DFT results

With PBE, we obtain for ZnAl6SiN8 (Pm, no. 6) ((010) biaxial strain, ε = -1.5%) a frequency of the lowest Γ-point optical mode (negative values denote imaginary frequencies) of 166.8 1/cm and an average electronic part of the relative permittivity of 4.709.
Calculations on matlockite-type SrFCl (P4/nmm) (-1.2% biaxial strain in the (001) plane) with revPBE yield a directional harmonic mean hole mass ⟨1/mh*⟩⁻¹ of 1.522 m₀.
With PBEsol, we obtain for ZnSiN2 (R3m, no. 160) a directional harmonic mean hole mass ⟨1/mh*⟩⁻¹ of 0.564 m₀.
With PET-MAD-S 1.6 (machine-learned potential), we obtain for Sc3Ga2AlN6 (P3m1, no. 156) an E_form of -1.39 eV/atom.
With rVV10, we obtain for W2Se3Te (P-3m1) a volume per atom of 22.6 A^3/atom.
Calculations on SnSSe (C2/m, no. 12) (-1% uniaxial strain parallel to [010]) with PBE+D3(BJ) yield an elastic strain energy of 0.834 meV atom⁻¹ and an applied uniaxial stress (σ > 0 for tension) of -1.047 GPa.
Calculations on YSc2In2N5 (R-3m, no. 166) with PBEsol yield a frequency of the lowest Γ-point optical mode (negative values denote imaginary frequencies) of 80.36 1/cm.
With r2SCAN, we obtain for MgCdSe2 (R3m) (-1% biaxial strain in the (10-10) plane) a static k value of 8.0.